Computed values

With PBEsol, we obtain for BiSbS3 in C2 (+3% biaxial strain in the (001) plane) a longest Bi–X distance (X = first-shell neighbor) of 2.907 Å and a lattice strain perpendicular to the (001) planes of -0.602 %. Calculations on BiSb3Se4Te2 in Pm (+2.4% biaxial strain in the (001) plane) with PBE+D3(BJ) yield a longest Bi–X distance (X = first-shell neighbor) of 3.189 Å and a lattice strain perpendicular to the (001) planes of -2.700 %. With PBEsol, we obtain for Bi-IV in No. 64 (+0.8% biaxial strain in the (001) plane) a longest Bi–X distance (X = first-shell neighbor) of 3.739 Å and a lattice strain perpendicular to the (001) planes of -0.595 %. Calculations on Bi2 Nb1 O6 in No. 61 (at 10 GPa) with r²SCAN yield a longest Bi–X distance (X = first-shell neighbor) of 2.661 Å and a change in cell volume of -10.91 %. Calculations on Bi2 Ni3 Sn2 in No. 8 (-3% biaxial strain in the (010) plane) with PBEsol yield a longest Bi–X distance (X = first-shell neighbor) of 2.745 Å and a lattice strain perpendicular to the (010) planes of 2.986 %. Calculations on Al4 Bi1 P2 Sb1 in No. 25 (-2.4% uniaxial strain along [010]) with PBEsol yield a longest Bi–X distance (X = first-shell neighbor) of 2.668 Å and a mean strain normal to the load axis of 0.621 %. Calculations on Ba2 Bi1 O6 Ta1 in No. 25 (+3% biaxial strain in the (001) plane) with PBE yield a longest Bi–X distance (X = first-shell neighbor) of 2.489 Å and a lattice strain perpendicular to the (001) planes of -5.146 %. With PBEsol, we obtain for Bi4 Ga1 In3 in No. 25 (+2.4% biaxial strain in the (100) plane) a longest Bi–X distance (X = first-shell neighbor) of 4.033 Å and a lattice strain perpendicular to the (100) planes of -3.095 %.